ordered CrGaSe$_{0.5}$S$_{2.5}$ (#8), no spin by rev-vdW-DF2 → energy referenced to the state obtained from a ferromagnetic (FM) initial guess 843.3 meV per Cr atom
AuCrPd$_3$ (#15), spins alternating (001) planes by r²SCAN-L (remark: doubtful: it includes the strain energy of another functional's geometry) → energy referenced to the state obtained from a ferromagnetic (FM) initial guess -113.8 meV per Cr atom
Hf2CrSi2 (C2/m), spins alternating (010) planes by MS1 (remark: doubtful: it includes the strain energy of another functional's geometry) → energy referenced to the state obtained from a ferromagnetic (FM) initial guess 31.83 meV per Cr atom
Cl$_2$CrF$_4$La (#139), spins alternating (101) planes by hybrid DFT (HSE06) (remark: doubtful: it includes the strain energy of another functional's geometry) → energy referenced to the state obtained from a ferromagnetic (FM) initial guess -0.43 meV per Cr atom
Br$_2$CrI (#5), spins alternating (001) planes by DFT (r2SCAN) (remark: doubtful: it includes the strain energy of another functional's geometry) → energy referenced to the state obtained from a ferromagnetic (FM) initial guess -0.46 meV per Cr atom
CCr$_2$N$_3$Zr$_2$ (#44), spins alternating (001) planes by TM (remark: doubtful: it includes the strain energy of another functional's geometry) → energy referenced to the state obtained from a ferromagnetic (FM) initial guess -3.03 meV per Cr atom
Au$_6$CrIn (#123), no spin by rSCAN (remark: doubtful: it includes the strain energy of another functional's geometry) → energy referenced to the state obtained from a ferromagnetic (FM) initial guess 2572 meV per Cr atom
CrNa$_6$S$_4$ (#186), spins alternating (0001) planes by SCAN+rVV10 (remark: doubtful: it includes the strain energy of another functional's geometry) → energy referenced to the state obtained from a ferromagnetic (FM) initial guess 4.38 meV per Cr atom